- Mg₂ScWS₃O₃ (space group No. 1): PET-OMAD-S (machine-learned potential) V/N 15.5 Å3/atom
- PtSi2 (space group Pnnm): r2SCAN near-Fermi-level density of states (DOS, window half-width ≈ 0.4 eV) 0.309 states/eV per atom, frequency of the highest optical mode at Γ in the computed cell 450.9 cm^-1
- cristobalite-type PNO (space group No. 24): r2SCAN G_VRH 60.61 GPa, Young's modulus (Voigt–Reuss–Hill average) 134.9 GPa, νH 0.113, polycrystalline longitudinal sound velocity 7.140 km s⁻¹, speed of sound (shear waves, polycrystal) 4.716 km s⁻¹
- Zr3Te5Se (space group R3): rVV10 c33 40.42 GPa, c44 13.46 GPa, νH 0.229